DFT results

Ba3HfSn2O9 (space group P-3m1), V substituting for Sn, 1 in 6 | vdW-DF2 | net spin moment of the cell 1 μB | largest spin moment on one atom 0.929 μB